{"compound": "RuAl", "space_group": "Pm-3m", "system": "randomly placed Rh atoms on Ru sites, 25.0 per 100 lattice sites, or 50% of the Ru sites, atoms at rest, averaged over directions", "method": "r2SCAN + Kubo-Greenwood on PBEsol geometries", "residual resistivity ρ_0 [micro-ohm cm]": 12.0, "residual electrical resistivity normalized by defect concentration [μΩ cm per % of sites]": 0.48}
{"compound": "Ir", "space_group": "Fm-3m", "system": "randomly placed V atoms on Ir sites, 2.9 per 100 lattice sites, atoms at rest, averaged over directions", "method": "r2SCAN + Kubo-Greenwood on PBEsol geometries", "remark": "spin-orbit coupling, which is left out, would probably raise it", "residual resistivity ρ_0 [micro-ohm cm]": 6.9, "residual electrical resistivity normalized by defect concentration [μΩ cm per % of sites]": 2.4}
{"compound": "cubic Al3Sc", "space_group": "Pm-3m", "system": "random distribution of P on the Al sublattice, c = 2.9/100 per lattice site, or 4% relative to Al sites only, static ions, directional average", "method": "LDA + Kubo-Greenwood on PBEsol geometries", "residual resistivity ρ_0 [micro-ohm cm]": 19.7, "residual electrical resistivity normalized by defect concentration [μΩ cm per % of sites]": 6.8}
{"compound": "cubic IrAl", "space_group": "Pm-3m", "system": "random distribution of W on the Ir sublattice, c = 2.8/100 per lattice site, or 6% relative to Ir sites only, static ions, directional average", "method": "r2SCAN + Kubo-Greenwood on PBEsol geometries", "remark": "the extrapolation to zero broadening is over 20% unsure; spin-orbit coupling, which is left out, would probably raise it", "residual resistivity ρ_0 [micro-ohm cm]": 39.8, "residual electrical resistivity normalized by defect concentration [μΩ cm per % of sites]": 14}
{"compound": "NiSi2", "space_group": "Fm-3m", "system": "randomly placed Co atoms on Ni sites, 2.9 per 100 lattice sites, or 9% of the Ni sites, atoms at rest, averaged over directions", "method": "PBEsol + Kubo-Greenwood", "remark": "over 15% unsure, as the sampled cells differ; the extrapolation to zero broadening is over 20% unsure; may be somewhat high, as the method gives the perfect crystal a resistivity too", "residual resistivity ρ_0 [micro-ohm cm]": 4.8, "residual electrical resistivity normalized by defect concentration [μΩ cm per % of sites]": 1.7}
{"compound": "cubic RhAl", "space_group": "Pm-3m", "system": "random distribution of Ti on the Al sublattice, c = 6.1/100 per lattice site, or 12% relative to Al sites only, static ions, directional average", "method": "LDA + Kubo-Greenwood on PBEsol geometries", "remark": "the extrapolation to zero broadening is over 20% unsure", "residual resistivity ρ_0 [micro-ohm cm]": 77.0, "residual electrical resistivity normalized by defect concentration [μΩ cm per % of sites]": 13}
{"compound": "NiSi", "space_group": "Pnma", "system": "randomly placed Ti atoms on Ni sites, 6.2 per 100 lattice sites, or 12% of the Ni sites, atoms at rest, averaged over directions", "method": "r2SCAN + Kubo-Greenwood on PBEsol geometries", "remark": "a cell changed shape, which a film might not allow", "residual resistivity ρ_0 [micro-ohm cm]": 174, "residual electrical resistivity normalized by defect concentration [μΩ cm per % of sites]": 28}
{"compound": "cubic Rh", "space_group": "Fm-3m", "system": "random distribution of S on the Rh sublattice, defect-to-lattice-site ratio 12.0:100, frozen ions, orientationally averaged", "method": "r2SCAN + Kubo-Greenwood on PBEsol geometries", "remark": "many defects may have changed form on relaxing; not fully relaxed", "residual resistivity ρ_0 [micro-ohm cm]": 50.3, "residual electrical resistivity normalized by defect concentration [μΩ cm per % of sites]": 4.2}
{"compound": "cubic NiAl", "space_group": "Pm-3m", "system": "random distribution of Ti on the Al sublattice, c = 2.8/100 per lattice site, or 6% relative to Al sites only, static ions, directional average", "method": "PBEsol + Kubo-Greenwood", "residual resistivity ρ_0 [micro-ohm cm]": 20.4, "residual electrical resistivity normalized by defect concentration [μΩ cm per % of sites]": 7.2}
{"compound": "tetragonal Ru2Al3", "space_group": "I4/mmm", "system": "atomic site-swapping disorder, LRO parameter S = 0.00 (S = 1 ordered, S = 0 random), ferromagnetic starting moments, static lattice, direction-averaged, two-current model with spin channels in parallel", "method": "PBEsol + Kubo-Greenwood", "remark": "not checked against measurements; spin mixing could raise it; the lattice partly rebuilt itself on relaxing; a cell changed shape, which a film might not allow; relaxed without spin", "residual resistivity ρ_0 [micro-ohm cm]": 212}
{"compound": "orthorhombic TiSi2", "space_group": "Fddd", "system": "random distribution of Cr on the Ti sublattice, 11.9 defects per 100 total sites or 36% of Ti sites, initial moments parallel, no phonons, isotropic average, spin-up and spin-down conductivities summed", "method": "PBEsol + Kubo-Greenwood", "remark": "spin mixing could raise it", "residual resistivity ρ_0 [micro-ohm cm]": 151, "residual electrical resistivity normalized by defect concentration [μΩ cm per % of sites]": 13}
{"compound": "cubic Al", "space_group": "Fm-3m", "system": "random distribution of Zn on the Al sublattice, defect-to-lattice-site ratio 5.8:100, frozen ions, orientationally averaged", "method": "LDA + Kubo-Greenwood on PBEsol geometries", "remark": "the extrapolation to zero broadening is over 20% unsure", "residual resistivity ρ_0 [micro-ohm cm]": 1.1, "residual electrical resistivity normalized by defect concentration [μΩ cm per % of sites]": 0.19}
{"compound": "orthorhombic Ni2Si", "space_group": "Pnma", "system": "randomly distributed Si vacancies, 12.0 defects per 100 total sites or 36% of Si sites, initial moments parallel, no phonons, isotropic average, spin-up and spin-down conductivities summed", "method": "PBEsol + Kubo-Greenwood", "remark": "spin mixing could raise it; the lattice partly rebuilt itself on relaxing; not fully relaxed", "residual resistivity ρ_0 [micro-ohm cm]": 103, "residual electrical resistivity normalized by defect concentration [μΩ cm per % of sites]": 8.6}
{"compound": "tetragonal Zr2Si", "space_group": "I4/mcm", "system": "random distribution of Si on the Zr sublattice, c = 6.2/100 per lattice site, or 9% relative to Zr sites only, static ions, directional average", "method": "PBEsol + Kubo-Greenwood", "residual resistivity ρ_0 [micro-ohm cm]": 117, "residual electrical resistivity normalized by defect concentration [μΩ cm per % of sites]": 19}
{"compound": "amorphous solid Ru36Al24C40", "system": "static configuration from a melt quench", "method": "r2SCAN + Kubo-Greenwood on PBEsol geometries", "remark": "this method missed its lab check on glasses; the true value may be far higher, owing to localization; some light atoms bonded to each other; not fully relaxed; a learned potential made the glass", "residual resistivity ρ_0 [micro-ohm cm]": 395}
{"compound": "W", "space_group": "Im-3m", "system": "randomly placed Zn atoms on W sites, 12.0 per 100 lattice sites, atoms at rest, averaged over directions", "method": "PBEsol + Kubo-Greenwood", "remark": "spin-orbit coupling, which is left out, would probably raise it", "residual resistivity ρ_0 [micro-ohm cm]": 83.1, "residual electrical resistivity normalized by defect concentration [μΩ cm per % of sites]": 6.9}